Calculated properties

HfZrTi2O8 [Cmm2] by r2SCAN => computed largest E_g near the Fermi energy 2.709 eV, computed HOMO-LUMO gap 2.709 eV
Al4As3Sb [R3m], neutral native aluminum interstitial, 32 atoms per supercell by PBE => computed largest E_g near the Fermi energy 0.221 eV, computed HOMO-LUMO gap 0.000 eV
Mg2ZnO3 [P-3m1], under +1.2% of biaxial strain in the (0001) plane ({111} on the underlying cubic axes) by PBE+D3(BJ) => computed largest E_g near the Fermi energy 3.234 eV, computed HOMO-LUMO gap 3.234 eV
SnSi4C5 [P3m1] by mBJ => computed largest E_g near the Fermi energy 1.371 eV, computed HOMO-LUMO gap 1.371 eV
magnesium titanate [C2/m], neutral missing oxygen atom (5-fold site), 30 atoms per supercell by RPBE => computed largest E_g near the Fermi energy 2.082 eV, computed HOMO-LUMO gap 0.565 eV; vs observed: undoped MgTiO3 (R-3): band gap 3.7 eV (298 K)
Ge3SiO8 [Immm], neutral missing oxygen atom (site 3 of 3), 36 atoms per supercell by PBE0@PBE => computed largest E_g near the Fermi energy 3.495 eV, computed HOMO-LUMO gap 3.495 eV
HfSSe [P-3m1], phosphorus-for-sulfur substitution, 1 out of 8 by HSE06 => computed largest E_g near the Fermi energy 1.046 eV, computed HOMO-LUMO gap 0.000 eV
tetragonal barium peroxide [I4/mmm], sodium-for-barium substitution, 1 out of 8 by PBEsol => computed largest E_g near the Fermi energy 2.272 eV, computed HOMO-LUMO gap 0.000 eV